HfZr3Mn8 (P3m1)
functional: GGA-PBEsol
density of states within about 0.4 eV of the Fermi level: 1.282 states/eV per atom
spin polarisation near the Fermi level: 12.12 %
largest spin moment on one atom: 0.826 μB

cubic LiPdAl<sub>2</sub> (Fm-3m, No. 225)
functional: LDA+SOC
density of states within about 0.4 eV of the Fermi level: 0.226 states/eV per atom

monoclinic ordered Ta<sub>0.25</sub>Nb<sub>0.75</sub>Se<sub>2</sub> (P2/m, No. 10), V<sub>Se</sub><sup>×</sup> center (site 2 of 4), 24-atom cell
functional: GGA-PBEsol
density of states within about 0.4 eV of the Fermi level: 0.645 states/eV per atom

orthorhombic PdNiGe<sub>2</sub> (1 0 0) (Pmn2<sub>1</sub>, No. 31), 3.6 Å film
functional: r²SCAN
density of states within about 0.4 eV of the Fermi level: 0.543 states/eV per atom

trigonal Ta<sub>3</sub>NbS<sub>7</sub>Se (P3m1, No. 156)
functional: r2SCAN+D3(BJ)
remark: doubtful
density of states within about 0.4 eV of the Fermi level: 0.623 states/eV per atom

trigonal NbSi<sub>5</sub>C<sub>6</sub> (P3m1, No. 156), V<sub>Si</sub><sup>×</sup> center (site 5 of 5), 48-atom cell
functional: GFN1-xTB (tight binding)
density of states within about 0.4 eV of the Fermi level: 0.294 states/eV per atom

tetragonal TaWMo (I4mm, No. 107), V<sub>W</sub><sup>×</sup> center, 27-atom cell
functional: r²SCAN
density of states within about 0.4 eV of the Fermi level: 0.551 states/eV per atom

NaAlSi (P4/nmm), neutral H interstitial, 24-atom cell
functional: GGA-PBEsol
remark: doubtful: the average over energy may be far from the value at the Fermi level itself, and can even change the other way
density of states within about 0.4 eV of the Fermi level: 0.175 states/eV per atom

orthorhombic Cu<sub>2</sub>Al<sub>3</sub> (Immm, No. 71), V<sub>Cu</sub><sup>×</sup> center, 35-atom cell
functional: GGA-PBEsol
density of states within about 0.4 eV of the Fermi level: 0.356 states/eV per atom

tetragonal Pb<sub>4</sub>C<sub>3</sub>Ge (P-4m2, No. 115)
functional: GGA-PBEsol
remark: doubtful
density of states within about 0.4 eV of the Fermi level: 0.203 states/eV per atom

monoclinic Si<sub>4</sub>C<sub>3</sub>Ge (Pm, No. 6), B<sub>C</sub> center (site 3 of 3), 8.33% B
functional: DFT-LDA
density of states within about 0.4 eV of the Fermi level: 0.088 states/eV per atom

La-123 (Ba<sub>2</sub>LaCu<sub>3</sub>O<sub>7</sub>), N<sub>O</sub> center (site 2 of 4), 14.3% N
functional: rSCAN
density of states within about 0.4 eV of the Fermi level: 0.408 states/eV per atom

CSi3 (P3m1)
functional: GFN1-xTB (tight binding)
density of states within about 0.4 eV of the Fermi level: 0.100 states/eV per atom

Mg3CuO4 (Pm-3m), neutral Cu vacancy, 32-atom cell
functional: GGA-PBEsol
density of states within about 0.4 eV of the Fermi level: 0.163 states/eV per atom

hexagonal NbGe<sub>2</sub> (P6<sub>2</sub>22, No. 180)
functional: GGA-PBE
density of states within about 0.4 eV of the Fermi level: 0.368 states/eV per atom

cubic SrNbO<sub>3</sub>
functional: revPBE
density of states within about 0.4 eV of the Fermi level: 0.250 states/eV per atom